Computed values

1. tetragonal Au₅Hf₃ [#123]: TM (remark: doubtful: it includes the strain energy of another functional's geometry) formation energy per atom -0.5 eV per atom